wurtzite AlN (P63mc), C on N's site next to Zr on Al's site, charge -1, spin 1/2, about Cs symmetry, nucleus: N with 4 Al at 1.89 to 1.91 Å, 3.52 Å from the atom with the most spin
functional: HSE06
remark: rough, as it's sensitive to the k-mesh
¹⁴N principal hyperfine coupling constant (smallest in magnitude): 4.16 MHz
¹⁴N principal hyperfine coupling constant (middle by magnitude): 4.21 MHz
¹⁴N HFC tensor principal value of greatest magnitude: 4.88 MHz
core spin-polarisation contribution to the ¹⁴N Fermi contact term: -0.01 MHz